Crystal	Symmetry	Case	Method	Result
A-type Gd2O3	-	[1-100]–[0001] shear strain: +3.38%	TASK	maximum local spin moment 6.746 μ_B
Cu3PS4	I-42m	-	HSE06 hybrid DFT	effective mass of electrons 0.57 mₑ